Compound & System & Method & Remark & Stable charge state at the Si VBM [e] & Most stable charge state for a Fermi level at the Si conduction-band edge [e] \\
\hline
oxygen vacancy near the HfSiO$_{4}$/Si(001) interface & amorphous HfSiO$_{4}$ side, 4.0 Å from Si/HfSiO$_{4}$ interface 1 at the upper Si(001) face, site with 2 Hf and 1 Si as bonded neighbors & HISS & one site in one model; shallow levels aren't counted; includes a wider rearrangement of the stack; a nearby site is lower; a lower state of another sort isn't counted; the defect moves or rebonds away from this site; a lower structure may be missing & 2 & 0.00 \\